At the r2SCAN+rVV10 level, Rb<sub>2</sub>HgCd<sub>2</sub>Te<sub>4</sub> in #23 shows a formation enthalpy of -0.74 eV per atom.
At the r2SCAN+rVV10 level, NaLiAl<sub>2</sub>Te<sub>4</sub> in #121 shows a formation enthalpy of -0.76 eV per atom.